Formula  Space group  Case  Method  Theoretical band gap [eV]
AlBN2  R3m  -  PBEsol  2.98
Ge6Si5C  P3m1  under 10 GPa  GFN1-xTB (tight binding)  0.00
CdSO4  F-43m  at 1.5 GPa  HSE06@PBE  5.53
Nb4CN2  I4/mmm  +1.5% biaxial strain parallel to (001), zero out-of-plane strain  PBEsol  0.00